Simulation summary

compound	case	theory	remark	lower limit of log10 of the uptake rate on W(110) over that on Si3N4 (150 °C)	upper limit of log10 of the uptake rate on W(110) over that on Si3N4 (150 °C)
bare W(110) surface versus an amorphous Si3N4 surface with 4.3 NH2 per nm² and 4.3 NH per nm²	initial uptake of Hf(NO3)4 after the inhibitor (dimethylamino)trimethylsilane (100 Pa; a full layer wherever it stays), partial pressure of the precursor: 10 Pa	transition-state theory on rev-vdW-DF2//r²SCAN+rVV10 (no better than guessing on published processes)	this method missed its lab check on sticking probabilities; first steps on ideal surfaces, not a film's selectivity; one patch of a glass that a learned potential made; the limits are for a further step that takes 1 s or no time; the slab has a lower form; this approach missed its lab check on selectivity; uptake on Si3N4 may be too high; uptake on W(110) may be too high	0.0	1.6